Calculated properties

* ScInS2 in R-3m: PET-MAD-S 1.6 (machine-learned potential) cell volume per atom 23 A^3/atom
* rhombohedral HgCd$_{6}$Te$_{7}$ in R3m, rhombohedral: Stillinger-Weber (force field) cell volume per atom 34 A^3/atom